First-principles data

1. KCo2SbAs (space group I4mm), -0.75% uniaxial strain along [001]: PBE+rVV10L electronic density of states near the Fermi level (within about 0.2 eV) 0.446 states/eV per atom
2. HfTi2V2N5 (space group R-3m), +1.6% uniaxial strain along [0001], other dimensions held: DFT-PBEsol electronic density of states near the Fermi level (within about 0.2 eV) 0.504 states/eV per atom, strain energy 3.511 meV/atom, uniaxial stress (+ tensile, − compressive) 7.715 GPa
3. Hf3TiN4 (space group R-3m): SCAN electronic density of states near the Fermi level (within about 0.2 eV) 0.315 states/eV per atom
4. TaRuRhCo intermetallic (space group Pmmm, orthorhombic), at 5 GPa: DFT-PBE electronic density of states near the Fermi level (within about 0.2 eV) 0.923 states/eV per atom, Fermi-surface average of vF 3.789 10⁵ m/s
5. ThPtPb intermetallic (space group P-62m, hexagonal): DFT-r2SCAN electronic density of states near the Fermi level (within about 0.2 eV) 0.542 states/eV per atom
6. BaGeSi (space group R3m, rhombohedral): PBE+D3 electronic density of states near the Fermi level (within about 0.2 eV) 0.297 states/eV per atom, Fermi-surface average of vF 3.784 10⁵ m/s
7. Ta2WGe6 (tantalum tungsten germanide) (space group C222, orthorhombic): DFT (LDA) electronic density of states near the Fermi level (within about 0.2 eV) 0.312 states/eV per atom
8. cupric oxide (CuO) (space group P4_2/mmc, tetragonal): revPBE electronic density of states near the Fermi level (within about 0.2 eV) 0.550 states/eV per atom, Fermi-surface average of vF 3.006 10⁵ m/s
9. orthorhombic palladium monosilicide: DFT-PBE electronic density of states near the Fermi level (within about 0.2 eV) 0.287 states/eV per atom
10. molybdenum monocarbide (MoC) (space group P6_3mc, hexagonal): DFT-r2SCAN electronic density of states near the Fermi level (within about 0.2 eV) 0.377 states/eV per atom, energy relative to the P3m1 phase -58.54 meV/atom
11. ZrTa2Nb2N5 (zirconium tantalum niobium nitride) (space group R3m, rhombohedral): DFT-PBE (remark: doubtful) electronic density of states near the Fermi level (within about 0.2 eV) 0.457 states/eV per atom
12. η-AuSn4 (space group Ccce), -2.25% biaxial strain in the (001) plane: DFT-r2SCAN electronic density of states near the Fermi level (within about 0.2 eV) 0.412 states/eV per atom, mean in-plane normal stress in the tension-positive convention -2.800 GPa
13. LaBiTi2O6 (space group P4/mmm): PW91 electronic density of states near the Fermi level (within about 0.2 eV) 0.612 states/eV per atom
14. Cr2VTe4 (chromium vanadium telluride) (space group C2/m, monoclinic), -2% biaxial strain in the (001) plane: DFT-PBEsol electronic density of states near the Fermi level (within about 0.2 eV) 0.570 states/eV per atom, spin polarization around the Fermi energy 35.42 %, largest on-site spin moment 2.868 μB, strain energy 7.142 meV/atom, mean in-plane normal stress in the tension-positive convention -2.650 GPa
15. CrRh3 intermetallic (space group Pm-3m, cubic): DFT (LDA) electronic density of states near the Fermi level (within about 0.2 eV) 0.925 states/eV per atom, Fermi-surface average of vF 4.652 10⁵ m/s, spin polarization around the Fermi energy 40.90 %, largest on-site spin moment 1.372 μB
16. Pb2ZrNbO6 (lead zirconium niobium oxide) (space group R3m, rhombohedral): TPSS electronic density of states near the Fermi level (within about 0.2 eV) 0.372 states/eV per atom
17. RhGe (space group Pm-3m), +2.25% shear strain between [110] and [001]: DFT-PBE electronic density of states near the Fermi level (within about 0.2 eV) 1.194 states/eV per atom, Fermi-surface average of vF 3.355 10⁵ m/s, strain energy 0.756 meV/atom, shear stress component 0.830 GPa
18. WTaSe2Te2, ultrathin sheet: DFT-PBEsol electronic density of states near the Fermi level (within about 0.2 eV) 0.387 states/eV per atom
19. WVAs2Cl2 (space group P-6m2, hexagonal), at 4 GPa: r²SCAN+rVV10 electronic density of states near the Fermi level (within about 0.2 eV) 0.550 states/eV per atom
20. Ge2VSbTe5 (space group P3m1, trigonal), -1.5% biaxial strain in the (0001) plane: rev-vdW-DF2 electronic density of states near the Fermi level (within about 0.2 eV) 0.456 states/eV per atom, spin polarization around the Fermi energy 91.56 %, largest on-site spin moment 2.089 μB, strain energy 3.411 meV/atom, mean in-plane normal stress in the tension-positive convention -1.264 GPa
21. NbNi3 intermetallic (space group I4/mmm, tetragonal), at 6 GPa: BLYP electronic density of states near the Fermi level (within about 0.2 eV) 0.412 states/eV per atom, Fermi-surface average of vF 4.139 10⁵ m/s
22. NbWS4 (niobium tungsten sulfide) (space group Cm, monoclinic), -4.5% uniaxial strain along [010], other dimensions held: optB88-vdW electronic density of states near the Fermi level (within about 0.2 eV) 0.537 states/eV per atom, strain energy 27.61 meV/atom, uniaxial stress (+ tensile, − compressive) -10.76 GPa
23. Li4Mg (space group C2/m): DFT-PBEsol electronic density of states near the Fermi level (within about 0.2 eV) 0.503 states/eV per atom
24. Ce2Sb (cerium antimonide) (space group I4/mmm, tetragonal): DFT (LDA) electronic density of states near the Fermi level (within about 0.2 eV) 4.102 states/eV per atom, spin polarization around the Fermi energy 53.26 %, largest on-site spin moment 0.852 μB
25. dizirconium silicide (Zr2Si) (space group I4/mcm, tetragonal), +1.5% biaxial strain in the (001) plane: DFT-PBEsol electronic density of states near the Fermi level (within about 0.2 eV) 0.498 states/eV per atom, strain energy 6.782 meV/atom, mean in-plane normal stress in the tension-positive convention 3.799 GPa
26. HfZr2Ga (space group Fm-3m): DFT-PBE electronic density of states near the Fermi level (within about 0.2 eV) 1.309 states/eV per atom, Fermi-surface average of vF 2.591 10⁵ m/s
27. CoTiO2Br2, ultrathin sheet: DFT (LDA) electronic density of states near the Fermi level (within about 0.2 eV) 0.576 states/eV per atom, spin polarization around the Fermi energy -89.79 %, largest on-site spin moment 2.388 μB
28. CuZnO2 (space group P3m1): DFT-r2SCAN electronic density of states near the Fermi level (within about 0.2 eV) 0.637 states/eV per atom, Fermi-surface average of vF 2.246 10⁵ m/s
29. copper(II) selenide (CuSe) (space group P6_3mc, hexagonal): PBE+D3 electronic density of states near the Fermi level (within about 0.2 eV) 0.813 states/eV per atom, Fermi-surface average of vF 4.405 10⁵ m/s
30. HfTaSe2Te2, ultrathin sheet, +2% uniaxial strain along a shortest lattice vector: DFT-PBEsol electronic density of states near the Fermi level (within about 0.2 eV) 0.466 states/eV per atom, strain energy 3.119 meV/atom, 2D uniaxial stress σ (positive in tension) 1.288 N/m
31. Ti (space group Im-3m): DFT-PBEsol electronic density of states near the Fermi level (within about 0.2 eV) 2.289 states/eV per atom, Fermi-surface average of vF 2.977 10⁵ m/s
32. ZnSiSb2 (space group P4/mmm, tetragonal): WC (remark: doubtful) electronic density of states near the Fermi level (within about 0.2 eV) 0.456 states/eV per atom